{"compound": "gaseous VOCl", "system": "name: chlorooxovanadium", "method": "ωB97M-V//ωB97X-D3(BJ)", "proportion of V 4s character in the extra electron's orbital in the optimised anion structure [%]": 52, "proportion of V 3d character in the extra electron's orbital in the optimised anion structure [%]": 29, "proportion of O 2p character in the extra electron's orbital in the optimised anion structure [%]": 8, "proportion of the added electron's orbital lying outside the occupied shells of the free atoms at the optimized anion geometry [%]": 10, "root-mean-square radius of the excess electron's orbital at the optimized anion geometry [Å]": 1.9}
{"compound": "gaseous V(OiPr)2", "system": "name: diisopropoxovanadium", "method": "ωB97M-V//ωB97X-D3(BJ)", "proportion of V 4s character in the extra electron's orbital in the optimised anion structure [%]": 58, "proportion of V 3d character in the extra electron's orbital in the optimised anion structure [%]": 29, "proportion of the added electron's orbital lying outside the occupied shells of the free atoms at the optimized anion geometry [%]": 10, "root-mean-square radius of the excess electron's orbital at the optimized anion geometry [Å]": 2.5}
{"compound": "gaseous VO(OMe)", "system": "name: methoxooxovanadium", "method": "ωB97M-V//ωB97X-D3(BJ)", "proportion of V 4s character in the extra electron's orbital in the optimised anion structure [%]": 56, "proportion of V 3d character in the extra electron's orbital in the optimised anion structure [%]": 26, "proportion of O 2p character in the extra electron's orbital in the optimised anion structure [%]": 7, "proportion of the added electron's orbital lying outside the occupied shells of the free atoms at the optimized anion geometry [%]": 11, "root-mean-square radius of the excess electron's orbital at the optimized anion geometry [Å]": 2.0}